First-principles data

monoclinic Sc8P2As2Bi3Sb (C2/m, No. 12) | PET-OMat-S (machine-learned potential) | bulk modulus B0 72 GPa
orthorhombic NiMoO4 (1 1 0) surface (Cmcm, No. 63), slab thickness = 9.4 Å | PBEsol | max. atomic spin moment ms 1.579 μB
La6Co2N (C2/m), (110) surface, 7.5 Å film | HSE06 | N(E) within ~0.2 eV of EF 0.755 states/eV per atom
tetragonal Fe2PdNi (1 0 0) surface (I4/mmm, No. 139), slab thickness = 9.0 Å | MACE-MPA-0 (machine-learned potential) | surface energy σ 2.00 J m-2